Calculated properties

Tm2Ru2O7 (space group Fd-3m) was studied in DFT (r2SCAN), where its heat of formation equals -2.51 eV per atom.
Within DFT (r2SCAN), radium strontium copper oxide (RaSrCuO3) (space group C2/m) is found to have a heat of formation of -2.15 eV per atom.
K2(H6TeO6)(SeO4) (potassium selenate tellurate) (space group C2/c) was studied in DFT (r2SCAN), where its heat of formation equals -1.23 eV per atom.
Within DFT (r2SCAN), SrPt(PO4)2 (space group C2/c) is found to have a heat of formation of -2.21 eV per atom.
Within r2SCAN+rVV10, AuSCl3 (space group C2/c) is found to have a heat of formation of -0.29 eV per atom.
Within r2SCAN+rVV10, C16H11Cl7CoN3 (space group P-1) is found to have a heat of formation of -0.18 eV per atom.
Within r2SCAN+rVV10, C6H4N2S3 (space group Cc) is found to have a heat of formation of 0.14 eV per atom.
DyCo3Ga2 intermetallic (space group P6/mmm) was studied in DFT (r2SCAN), where its heat of formation equals -0.33 eV per atom.
Within r2SCAN+rVV10, cesium yttrium magnesium chloride (CsYMgCl6) (space group P312) is found to have a heat of formation of -2.48 eV per atom.
calcium cobalt silicide (CaCoSi3) (space group I4mm) was studied in DFT (r2SCAN), where its heat of formation equals -0.42 eV per atom.
Within DFT (r2SCAN), YMgNpO6 (space group P-31c) is found to have a heat of formation of -3.07 eV per atom.
Within DFT (r2SCAN), MgPd5In2 intermetallic (space group I4/mmm) is found to have a heat of formation of -0.56 eV per atom.
CeRu2Si2 (space group I4/mmm) was studied in DFT (r2SCAN), where its heat of formation equals -0.94 eV per atom.
Within DFT (r2SCAN), Ti4TaMo intermetallic (space group C2/m) is found to have a heat of formation of -0.02 eV per atom.
mercury cobalt vanadium oxide (HgCoV2O7) (space group C2) was studied in r2SCAN+U, where its heat of formation equals -1.84 eV per atom.
Within DFT (r2SCAN), Na3CeRh2S6 (space group C2/m) is found to have a heat of formation of -1.25 eV per atom.